First-principles data

We ran LDA on a neutral Al vacancy (site 4 of 4) in Sc2GaAl5N8 (Cm) (64-atom cell) and found that its theoretical widest band gap in the vicinity of the Fermi level is 2.718 eV and its theoretical energy of the lowest unoccupied state relative to the highest occupied state is 0.438 eV.